{"compound": "H at an interstitial site in amorphous In-Al-Zn oxide (In:Al:Zn = 3:1:2 at. ratio)", "system": "mean of 4 sites, each with 2 In nearest neighbours", "method": "hybrid DFT (HSE06)", "remark": "a learned potential made the glass; probably too shallow; leaves out levels buried in the valence band", "Kohn-Sham eigenvalue of the occupied H state minus E_CBM (q = -1) [eV]": -1.96}